First-principles data

formula & space group & theory & remark & result \\
\hline
CoWGe & Pnma & MACE-MPA-0 (machine-learned potential) & - & shear modulus (Hill average) 72.41 GPa; Young's modulus (Hill average) 197.3 GPa; highest zone-centre vibration of the computed cell 283.5 cm⁻¹; Poisson's ratio (Hill average) 0.362; longitudinal speed of sound in a polycrystal 5.047 km/s; transverse speed of sound in a polycrystal 2.346 km/s \\
NbBi$_{2}$NaO$_{6}$ & P2$_{1}$/c & DFT (PBEsol) & - & shear modulus (Hill average) 41.76 GPa; Young's modulus (Hill average) 107.5 GPa; Poisson's ratio (Hill average) 0.287; longitudinal speed of sound in a polycrystal 4.264 km/s; transverse speed of sound in a polycrystal 2.329 km/s \\
double perovskite PtLa$_{2}$MgO$_{6}$ & - & MACE-MPA-0 (machine-learned potential) & - & shear modulus (Hill average) 59.61 GPa; Young's modulus (Hill average) 156.6 GPa; Poisson's ratio (Hill average) 0.313; longitudinal speed of sound in a polycrystal 5.350 km/s; transverse speed of sound in a polycrystal 2.791 km/s; elastic Debye temperature 396.7 K \\
VTaGe & Pnma & PET-OMAD-S (machine-learned potential) & - & shear modulus (Hill average) 95.14 GPa; Young's modulus (Hill average) 244.9 GPa; Poisson's ratio (Hill average) 0.287 \\
BiAg$_{2}$Ca$_{4}$SbS$_{8}$ & C2/m & PET-OMAD-S (machine-learned potential) & - & shear modulus (Hill average) 30.02 GPa; Young's modulus (Hill average) 77.73 GPa; highest zone-centre vibration of the computed cell 279.2 cm⁻¹; Poisson's ratio (Hill average) 0.295; longitudinal speed of sound in a polycrystal 4.740 km/s; transverse speed of sound in a polycrystal 2.557 km/s \\
RhPt3Sb8 & R-3 & PET-OMat-S (machine-learned potential) & - & shear modulus (Hill average) 50.04 GPa; Young's modulus (Hill average) 129.8 GPa; elastic constant C11 170.9 GPa; elastic constant C12 73.87 GPa; elastic constant C13 75.26 GPa; elastic constant C33 167.7 GPa \\
SnGeSSe$_{3}$ & P3m1 & rVV10 & doubtful: it relaxed to a cell whose proportions differ from the given one's by over 8% & shear modulus (Hill average) 12.18 GPa; Young's modulus (Hill average) 32.87 GPa; elastic constant C11 87.75 GPa; elastic constant C12 32.03 GPa; elastic constant C13 29.65 GPa \\
Al$_{4}$GaB$_{3}$P$_{8}$ & Cm & PET-MAD-S 1.6 (machine-learned potential) & - & shear modulus (Hill average) 67.90 GPa; Young's modulus (Hill average) 165.5 GPa; Poisson's ratio (Hill average) 0.218; Vickers hardness (empirical estimate) 10.25 GPa \\
Al$_{4}$InTi$_{3}$N$_{8}$ & P3m1 & PET-OMat-S (machine-learned potential) & - & shear modulus (Hill average) 76.60 GPa; Young's modulus (Hill average) 199.6 GPa; elastic constant C11 274.9 GPa; elastic constant C12 111.9 GPa; elastic constant C13 109.9 GPa; elastic constant C33 306.5 GPa \\
Ir2RhAl8 & Immm & PET-OMat-S (machine-learned potential) & - & shear modulus (Hill average) 66.01 GPa; Young's modulus (Hill average) 172.3 GPa; Poisson's ratio (Hill average) 0.305; longitudinal speed of sound in a polycrystal 5.805 km/s; transverse speed of sound in a polycrystal 3.073 km/s; elastic Debye temperature 412.9 K \\
Pb$_{2}$Na$_{2}$S$_{3}$ & C2/m & MACE-MPA-0 (machine-learned potential) & - & shear modulus (Hill average) 12.71 GPa; Young's modulus (Hill average) 32.53 GPa; Poisson's ratio (Hill average) 0.280; longitudinal speed of sound in a polycrystal 3.038 km/s; transverse speed of sound in a polycrystal 1.680 km/s; elastic Debye temperature 180.7 K \\
GaAlAg$_{4}$Y$_{6}$ & C2/m & PET-OMAD-S (machine-learned potential) & - & shear modulus (Hill average) 27.71 GPa; Young's modulus (Hill average) 73.16 GPa; highest zone-centre vibration of the computed cell 235.1 cm⁻¹; energy of mixing from Y3Ag2Al and Y3Ag2Ga in the P-3m1 structure -0.719 meV/atom; Poisson's ratio (Hill average) 0.320; longitudinal speed of sound in a polycrystal 4.036 km/s \\
Fe$_{2}$Ti$_{2}$Zr$_{2}$As$_{3}$ & Amm2 & PET-OMat-S (machine-learned potential) & doubtful: it relaxed to a cell whose proportions differ from the given one's by over 8% & shear modulus (Hill average) 73.87 GPa; Young's modulus (Hill average) 188.3 GPa; highest zone-centre vibration of the computed cell 314.8 cm⁻¹; energy of mixing from Ti4Fe2As3 and Zr4Fe2As3 in the Amm2 structure -33.73 meV/atom; Poisson's ratio (Hill average) 0.275; longitudinal speed of sound in a polycrystal 5.775 km/s \\
Cs4K4Te3Se & I4mm & PET-OMat-S (machine-learned potential) & - & shear modulus (Hill average) 4.62 GPa; Young's modulus (Hill average) 12.28 GPa; highest zone-centre vibration of the computed cell 142.1 cm⁻¹; energy of mixing from CsKSe and CsKTe in the P4/nmm structure 4.840 meV/atom; Poisson's ratio (Hill average) 0.328; longitudinal speed of sound in a polycrystal 2.315 km/s \\
RuFe$_{5}$Ti$_{3}$Si$_{3}$ & Imm2 & PET-OMat-S+D3(BJ) (machine-learned potential) & - & shear modulus (Hill average) 153.8 GPa; Young's modulus (Hill average) 382.4 GPa; Poisson's ratio (Hill average) 0.244; longitudinal speed of sound in a polycrystal 7.865 km/s; transverse speed of sound in a polycrystal 4.579 km/s; elastic Debye temperature 670.5 K \\
Pt$_{8}$WMo$_{3}$ & Immm & EAM (force field) & - & shear modulus (Hill average) 46.91 GPa; Young's modulus (Hill average) 130.8 GPa; highest zone-centre vibration of the computed cell 226.1 cm⁻¹; energy of mixing from MoPt2 and WPt2 in the P6/mmm structure -1.856 meV/atom; Poisson's ratio (Hill average) 0.394; longitudinal speed of sound in a polycrystal 3.928 km/s \\
PtLi$_{2}$Br$_{6}$ & P$\bar{3}$1m & MACE-MPA-0+D3(BJ) (machine-learned potential) & - & shear modulus (Hill average) 5.14 GPa; Young's modulus (Hill average) 13.70 GPa; elastic constant C11 41.27 GPa; elastic constant C12 11.73 GPa; elastic constant C13 3.56 GPa; elastic constant C33 17.35 GPa \\
Cd$_{2}$Pd$_{5}$Ag & I4/mmm & SevenNet-l3i5 (machine-learned potential) & - & shear modulus (Hill average) 37.56 GPa; Young's modulus (Hill average) 102.6 GPa; highest zone-centre vibration of the computed cell 183.4 cm⁻¹; Poisson's ratio (Hill average) 0.366; longitudinal speed of sound in a polycrystal 4.075 km/s; transverse speed of sound in a polycrystal 1.872 km/s \\
Co$_{3}$SrBaO$_{5}$ & Imm2 & PET-OMat-S (machine-learned potential) & - & shear modulus (Hill average) 47.40 GPa; Young's modulus (Hill average) 123.6 GPa; highest zone-centre vibration of the computed cell 560.3 cm⁻¹; energy of mixing from Sr2Co3O5 and Ba2Co3O5 in the Immm structure 0.695 meV/atom; Poisson's ratio (Hill average) 0.304; longitudinal speed of sound in a polycrystal 5.403 km/s \\
Mg2YAg & Imm2 & SevenNet-0 (machine-learned potential) & - & shear modulus (Hill average) 12.24 GPa; Young's modulus (Hill average) 33.84 GPa; elastic constant C11 68.72 GPa; elastic constant C12 30.53 GPa; elastic constant C13 44.14 GPa; elastic constant C33 56.51 GPa \\
In$_{2}$ScN$_{3}$ & P3m1 & DFT (PBEsol) & - & shear modulus (Hill average) 48.29 GPa; Young's modulus (Hill average) 129.9 GPa; elastic constant C11 230.0 GPa; elastic constant C12 110.3 GPa; elastic constant C13 87.40 GPa \\
Ni6CuAl5 & Immm & MACE-MPA-0 (machine-learned potential) & - & shear modulus (Hill average) 58.98 GPa; Young's modulus (Hill average) 158.0 GPa; Poisson's ratio (Hill average) 0.339 \\
TaNb3Fe12 & Im-3m & SevenNet-0 (machine-learned potential) & - & shear modulus (Hill average) 30.72 GPa; Young's modulus (Hill average) 86.13 GPa; highest zone-centre vibration of the computed cell 222.8 cm⁻¹; energy of mixing from NbFe3 and TaFe3 in the Pm-3m structure 0.188 meV/atom; Poisson's ratio (Hill average) 0.402 \\
Cs$_{2}$SiH$_{2}$F$_{4}$ & C2/m & DFT (PBEsol) & - & shear modulus (Hill average) 8.29 GPa; Young's modulus (Hill average) 21.88 GPa; Poisson's ratio (Hill average) 0.319; longitudinal speed of sound in a polycrystal 2.782 km/s; transverse speed of sound in a polycrystal 1.434 km/s \\